## Pd4AuCuSn2 (Pmmm), (001) biaxial strain, ε = -1.5%
PET-OMat-S (machine-learned potential) results
remark: without LO-TO splitting
top zone-centre optical mode: 194 cm⁻¹